Computed values

r2SCAN+rVV10 run on BiRuO5 in P1 finished: density = 5.87 g/cm3, energy above the convex hull of competing phases = 159 meV per atom, cohesive energy Ec = 4.28 eV atom⁻¹
r2SCAN+rVV10 run on BaLaSn in I4/mmm, #139 finished: density = 5.52 g/cm3, energy above the convex hull of competing phases = 41 meV per atom, cohesive energy Ec = 4.04 eV atom⁻¹, total DOS at the Fermi energy = 0.52 per eV per atom
r²SCAN run on Sr2P2S6 in P21/c finished: density = 2.94 g/cm3, energy above the convex hull of competing phases = -63 meV per atom, cohesive energy Ec = 4.13 eV atom⁻¹
r2SCAN+rVV10 run on Ti7WN8 in Fm-3m, #225 finished: density = 6.90 g/cm3, energy above the convex hull of competing phases = 51 meV per atom, cohesive energy Ec = 6.86 eV atom⁻¹, total DOS at the Fermi energy = 0.41 per eV per atom
r²SCAN run on ThCu2Ge2 in C2/m finished: density = 9.53 g/cm3, energy above the convex hull of competing phases = -53 meV per atom, cohesive energy Ec = 4.82 eV atom⁻¹, total DOS at the Fermi energy = 0.21 per eV per atom
r²SCAN run on Ba2Al7Si in P-4m2, #115 finished: density = 3.50 g/cm3, energy above the convex hull of competing phases = 46 meV per atom, cohesive energy Ec = 3.64 eV atom⁻¹, total DOS at the Fermi energy = 0.21 per eV per atom
r2SCAN+U run on K3V3O8 in P-3m1, #164 finished: density = 3.25 g/cm3, energy above the convex hull of competing phases = -18 meV per atom
r²SCAN run on Y5Ru2 in C2/c finished: density = 5.88 g/cm3, energy above the convex hull of competing phases = -6 meV per atom, cohesive energy Ec = 5.06 eV atom⁻¹, total DOS at the Fermi energy = 0.77 per eV per atom